First-principles data

PBE run on NiAg2Al3 [P4/mmm], neutral Al-on-Ni antisite, 24-atom cell finished: density of states within about 0.4 eV of the Fermi level = 0.365 states/eV per atom